DFT results

| Crystal | Case | Theory | Shortest V–O bond length, q = +1 [angstrom] | Δr(V) from the lattice site, q = +1 [angstrom] | Shortest V–O bond length, q = 0 [angstrom] | Δr(V) from the lattice site, q = 0 [angstrom] | Shortest V–O bond length, q = -1 [angstrom] | Δr(V) from the lattice site, q = -1 [angstrom] |
|---|---|---|---|---|---|---|---|---|
| zircon-type ZrSiO4 | substitutional vanadium impurity at the Si site | DFT (r2SCAN) | 1.70 | 0.00 | 1.76 | 0.00 | 1.83 | 0.00 |